DFT results

Cs2CuMnCl6 (cesium copper manganese chloride) (I4/mmm), (100) slab, thickness t = 3.6 Å / r2SCAN+rVV10 / highest spin magnetic moment among all atomic sites: 3.740 μB